Within r2SCAN, Cl substituting for O (site 2 of 6) in CuZnO2 (P3m1) (1 in 18) is found to have a substitution energy E_sub of 0.57 eV. Within LAK, a Te-for-Sb substitution (Te_Sb) in NaSnSb (sodium tin antimonide) (P6₃mc) (substituted fraction x = 1/8) (remark: doubtful: it includes the strain energy of another functional's geometry) is found to have a substitution energy E_sub of 0.01 eV. Within r2SCAN, a Ta-for-Pb substitution (Ta_Pb) in Ba₂PbHfO₆ (barium lead hafnium oxide) (Fm3̄m) (substituted fraction x = 1/4) is found to have a substitution energy E_sub of -6.61 eV. A C-for-N substitution (C_N) (site 3 of 4) in alpha-germanium nitride (substituted fraction x = 1/16) was studied in PBEsol, where its substitution energy E_sub equals 2.93 eV. A Sb-for-Ge substitution (Sb_Ge) in Ge1 Si4 Sn3 (Cm) (substituted fraction x = 1/4) was studied in PBE, where its substitution energy E_sub equals 0.57 eV. An In-for-Sn substitution (In_Sn) in SnGe₉ (tin germanide) (R3m) (substituted fraction x = 1/4) was studied in PET-OMat-S (machine-learned potential), where its substitution energy E_sub equals 0.30 eV. A F-for-O substitution (F_O) (site 1 of 2) in LuIn₂GaO₆ (lutetium indium gallium oxide) (R3) (substituted fraction x = 1/24) was studied in PBE, where its substitution energy E_sub equals -0.02 eV. A Ga-for-Ti substitution (Ga_Ti) in cubic perovskite strontium titanate (substituted fraction x = 1/8) was studied in r2SCAN+rVV10, where its substitution energy E_sub equals 6.06 eV. Within PBEsol, a vanadium-for-Mo substitution in Ti-Mo compound TiMo (Pm3̄m) (substituted fraction x = 1/16) is found to have a substitution energy E_sub of 0.22 eV. Within rSCAN, a Mg-for-Ga substitution (Mg_Ga) (site 2 of 5) in As1 Ga5 P4 (Cm) (substituted fraction x = 1/15) (remark: doubtful: it includes the strain energy of another functional's geometry) is found to have a substitution energy E_sub of 0.65 eV. Within SevenNet-0 (machine-learned potential), a Mn-for-Fe substitution (Mn_Fe) in LaFeSi (lanthanum iron silicide) (P4/nmm) (substituted fraction x = 1/8) is found to have a substitution energy E_sub of 0.36 eV. Within vdW-DF-C09, a Ga-for-Mn substitution (Ga_Mn) in wolframite-type manganese molybdate (substituted fraction x = 1/4) (remark: not the ground state; doubtful: it includes the strain energy of another functional's geometry) is found to have a substitution energy E_sub of -0.07 eV. A vanadium-for-Ti substitution in Ti₂CSn MAX phase (P6₃/mmc) (at a (0001) biaxial strain of +1.6% (ordered structure's axes), site fraction 1/16) was studied in r2SCAN (remark: doubtful), where its substitution energy E_sub equals 0.98 eV. Within r2SCAN, a P-for-As substitution (P_As) in pyrite-type palladium diarsenide (substituted fraction x = 1/16) is found to have a substitution energy E_sub of 0.01 eV. Within LDA, P substituting for Te (next to 3 Sb) in InSbSTe2 (R3m) (1 in 14) (remark: doubtful: it includes the strain energy of another functional's geometry) is found to have a substitution energy E_sub of 0.73 eV. Within r2SCAN, a Ga-for-Si substitution (Ga_Si) in C2 Si1 Zr1 (R3m) (substituted fraction x = 1/7) is found to have a substitution energy E_sub of 1.54 eV.